In experiments on Ag3CuS2 (jalpaite, I41/amd), the optical gap is 1.05 eV (optical reflectance). DFT (LDA) predicts that Ag3CuS2 (R-3m) has a computed band gap of 1.4 eV.
SCAN+rVV10 gives GeO4Ti (Cmmm) (under 15 GPa pressure) a volume of 9 Å³ per atom.
DFT-HSE06 predicts that AlLiSe2 (P-3m1) (remark: doubtful: it includes the strain energy of another functional's geometry) has a formation energy of -1.2 eV per atom.
DFT (LDA) predicts that Ag2BInSe4 (I-4) has a mean electron effective mass of 0.07 electron masses.
DFT-PBEsol predicts that BaFeO3 (Pm-3m) (-2.25% biaxial strain in the (001) plane, other dimensions held) has a lowest optical phonon at the zone centre (negative if imaginary) of 185.8 cm⁻¹.
DFT-PBEsol predicts that AlCdO4Sc (R3m) has a volume of 12 Å³ per atom.
rev-vdW-DF2 gives Ca2AlCoO5 (P1) (remark: not the ground state) a net magnetic moment of 0.3 μB per atom.
DFT-r2SCAN predicts that AlGa2InP4 (P3m1) has a volume of 22 Å³ per atom.
DFT-PBEsol gives Hg3S2Se (Cmc2_1) a bulk modulus of 57 GPa.
EV93 predicts that InAl4N5 (I-4m2) (remark: doubtful) has a hole mass (harmonic mean over directions) of 0.816 m_e.
AM05 predicts that B2 RuSi (+2.25% [110]/[001] shear strain) has a density of states within about 0.2 eV of the Fermi level of 0.107 states/eV per atom, an energy relative to the unstrained cell of 1.846 meV/atom and a shear stress of 2.214 GPa.
PET-OMat-S (machine-learned potential) predicts that LaO4Sr (Cm) (biaxial ε∥ = +1.5%, (100) plane) has a volume of 17 Å³ per atom.
DFT-r2SCAN gives Ag3PdAuSn (P1) a density of states within about 0.4 eV of the Fermi level of 0.295 states/eV per atom and a highest zone-centre vibration of the computed cell of 157.5 cm⁻¹.
DFT (LDA) gives KNaP2Zn2 (P-3m1) a formation energy of -0.5 eV per atom.
MACE-MPA-0+D3(BJ) (machine-learned potential) gives BGeLiO4 (I-4) a formation energy of -2.3 eV per atom.
DFT-r2SCAN gives KLi2RbSe2 (P4mm) (biaxial ε∥ = -3%, (110) plane) a volume of 24 Å³ per atom.